First-principles data

With r²SCAN, we obtain for Sr₂GeO₄ (Fddd, orthorhombic) a mean atomic volume of 16 Å3/atom.
Calculations on a random substitutional alloy of (Fe₀.₇₅Ni₀.₂₅)₂MnAl (I4/mmm, tetragonal) with r²SCAN yield a mean atomic volume of 13 Å3/atom.